Computed values

Calculations on W36Si24N40 (amorphous) (melt-quenched) with DFT-PBEsol (remark: a learned potential made the glass) yield a shortest d(Si–Si) of 2.30 Å, a separation of the closest Si–W pair of 2.35 Å, a separation of the closest Si–N pair of 1.68 Å, a shortest d(W–W) of 2.50 Å, a separation of the closest W–N pair of 1.81 Å and a shortest d(N–N) of 2.39 Å.

Calculations on randomly distributed Si vacancies in cubic CoSi [P213] (3.1 per 100 lattice sites, or 6% of the Si sites, begun with parallel moments) with DFT-PBEsol yield a minimum interatomic distance r_min for Si-Si pairs of 2.58 Å, a minimum interatomic distance r_min for Si-Co pairs of 2.15 Å and a minimum interatomic distance r_min for Co-Co pairs of 2.49 Å.